| compound | space group | case | functional | remark | Seebeck coefficient at 600 K (doping 1e+18 per cm³) [μV/K] | Seebeck coefficient at 600 K (doping 1e+19 per cm³) [μV/K] | Seebeck coefficient at 600 K (doping 1e+20 per cm³) [μV/K] | Seebeck coefficient at 600 K (doping 1e+21 per cm³) [μV/K] |
|---|---|---|---|---|---|---|---|---|
| Li(NH3)B3H8 | Cc, no. 9 | conduction electrons | r2SCAN + spin-orbit coupling | - | -688 | -490 | -296 | -120 |
| NbS4 | C2/c, no. 15 | hole carriers | r2SCAN + spin-orbit coupling | The undoped crystal's own electrons and holes change the coefficient by 10 μV/K or more up to 10¹⁸ per cm³ at 900 K, and the second set's often at heavier doping and lower temperature too. Those values hang on the gap, and on giving electrons and holes the same relaxation time. r2SCAN usually makes a gap too narrow | 698 | 499 | 302 | 107 |
| CuBO2 | I-42d | holes | HSE06 + spin-orbit coupling | The holes are so heavy that they may hop rather than move in bands, which the calculation assumes | 893 | 694 | 496 | 298 |
| SrAg4Sb2 | R-3m | electrons | r2SCAN + spin-orbit coupling | The undoped crystal's own electrons and holes change the coefficient by 10 μV/K or more up to 10²¹ per cm³ at 300 K, up to 10²¹ at 600 K and up to 10²¹ at 900 K, and the second set's often at heavier doping and lower temperature too. Those values hang on the overlap, and on giving electrons and holes the same relaxation time. r2SCAN can close a real gap. HSE06 gives these bands no gap | -21 | -21 | -22 | -27 |
| Ba3SrTa2O9 | P63/mmc, no. 194 | conduction electrons | r2SCAN + spin-orbit coupling | - | -722 | -524 | -330 | -151 |
| Ag3CrO4F | P-43m, no. 215 | conduction electrons | HSE06 + spin-orbit coupling | - | -766 | -568 | -371 | -186 |
| double perovskite Sr2ZnMoO6 | I4/m, no. 87 | hole carriers | r2SCAN + spin-orbit coupling | - | 802 | 603 | 405 | 209 |
| GaTeCl | Pnnm, no. 58 | hole carriers | HSE06 + spin-orbit coupling | - | 548 | 352 | 173 | 67 |
| K3LuV2O8 | P-3m1 | holes | HSE06 + spin-orbit coupling | - | 814 | 616 | 417 | 218 |
| Rb2Se3 | Cmc21, no. 36 | conduction electrons | r2SCAN + spin-orbit coupling | The undoped crystal's own electrons and holes change the coefficient by 10 μV/K or more up to 10¹⁸ per cm³ at 900 K, and the second set's often at heavier doping and lower temperature too. Those values hang on the gap, and on giving electrons and holes the same relaxation time. r2SCAN usually makes a gap too narrow. HSE06 gives these bands a gap of 1.55 eV | -562 | -365 | -180 | -41 |
| CdBeS2 | Pmc21 | holes | r2SCAN + spin-orbit coupling | - | 602 | 405 | 217 | 90 |
| Sr2LaTa3O11 | Immm, no. 71 | hole carriers | HSE06 + spin-orbit coupling | - | 722 | 524 | 327 | 149 |